Crystal & Case & Functional & Remark & N–Si bond length [Å] & Interatomic distance of the N-Al bond (substrate to adsorbate) [Å] \\
\hline
NH$_{2}$- and NH-covered beta-phase Si$_{3}$N$_{4}$(0001) (6.0 and 6.0 per nm², respectively) & surface N atom (bonded to 2 Si, and to Al of the adsorbate; 1.4 Å below the adsorbate-free surface's top heavy atom) beside the adsorbed product of the step N-AlEt2* + NH3 → N-AlEt(NH2)* + C2H6 (earlier: AlEt3 monomer binds at N-H and loses Et as C2H6), coverage = 0.67/nm2 & r2SCAN+rVV10 & the product may have lower forms & 1.70 & 1.88 \\